Compound; Space group; System; Functional; Remark; Isotropic hf interaction constant a of ⁶⁹Ga [MHz]; Anisotropic part (A∥ − a_iso)/2 of the ⁶⁹Ga hyperfine interaction [MHz]
beta-gallium oxide; C2/m; point defect Mn_{Ga}, charge +1, spin 3/2, on the Ga site with 6 O at a mean 2.00 Å, about Cs symmetry, nucleus: Ga with 6 O at 1.92 to 2.13 Å, 3.06 Å from the atom with the most spin, mean of 2 alike; DD-PBE0 on HSE06 geometries; the isotropic part lacks core polarization; 17.6; 1.18
gallium nitride; -; point defect Li_{Ga}, charge -1, spin 1/2, about C3v symmetry, nucleus: Ga with 4 N at 1.88 to 1.97 Å, 3.87 Å from the atom with the most spin, mean of 6 alike; hybrid DFT (HSE06); the isotropic part lacks core polarization; -3.98; 0.30
monoclinic IGZO; P2/m; nearest-neighbor H_{i}–V_{Ga} pair, Ga and Zn ordered in rows, charge -1, spin 1/2, about C1 symmetry, nucleus: Ga with 5 O at 1.89 to 2.15 Å, 3.86 Å from the atom with the most spin; DD-PBE0 on HSE06 geometries; "this charge is never the stable one; the isotropic part lacks core polarization"; -12.5; 1.53